DFT results

Within LDA, Si$_5$Ge$_3$Sn$_2$ (No. 8) (+1.5% [001] uniaxial strain) is found to have a calculated band gap of 0.00 eV.

Au$_5$Ti$_3$ (No. 123) (+2.25% shear, axes [001] and [100]) was studied in PBEsol, where its calculated band gap equals 0.00 eV.

Within PBEsol, Pt$_3$TcO$_6$ (No. 65) ((010) in-plane biaxial strain of +3%) is found to have a calculated band gap of 0.00 eV.

In$_3$AlRh$_2$Cu$_2$Fe$_4$Hf$_4$ (No. 42) ((001) in-plane biaxial strain of +1%) was studied in PBEsol, where its calculated band gap equals 0.00 eV.

HgAgSI (No. 51) ((001) in-plane biaxial strain of +0.8%) was studied in DSH, where its calculated band gap equals 2.73 eV.

Within HSEsol, Al$_3$In$_5$P$_4$Sb$_4$ (No. 160) ((0001) in-plane biaxial strain of +1.6%) is found to have a calculated band gap of 0.21 eV.

Sc$_2$TeSe (No. 123) was studied in HSE12, where its calculated band gap equals 0.00 eV.

Cu$_9$Ni (No. 8) (-1% [001] uniaxial strain) was studied in PBEsol, where its calculated band gap equals 0.00 eV. Measurements on unstrained Cu0.9Ni0.1 (alloy) find a band gap of 0 eV (metallic, no gap).

Within HSE12s, scandium(III) selenide (Sc$_2$Se$_3$) (No. 70) (uniaxial ε_[001] = +3%, ε$_⊥$ = 0) is found to have a calculated band gap of 1.58 eV. Experimentally, unstrained Sc2Se3 (Fddd) has a band gap of 2.13 eV.

rhombohedral Lu6MoO12 (R-3) was studied in PBEsol0, where its calculated band gap equals 4.34 eV.

tantalum diselenide (TaSe$_2$) (No. 166) ((0001) in-plane biaxial strain of +0.8%) was studied in rev-vdW-DF2, where its calculated band gap equals 0.00 eV. As measured, unstrained TaSe2 (phase not stated) has a band gap of 0 eV (a metal, no gap).

Within TASK, CrVO4-type indium vanadate (biaxially strained by +3% in the (001) plane, cell otherwise fixed) is found to have a calculated band gap of 3.95 eV.

SbNO (I212121) was studied in DD-r2SCANH, where its calculated band gap equals 3.68 eV.

Ni$_3$FeCo$_2$ (No. 123) was studied in LDA, where its calculated band gap equals 0.00 eV.

CuZnAs (P63mc) (-4.5% biaxial strain in the (11-20) plane) was studied in HSE06 (remark: doubtful), where its calculated band gap equals 0.27 eV.

CrLi$_3$H$_6$ (No. 12) was studied in HSE06, where its calculated band gap equals 3.79 eV.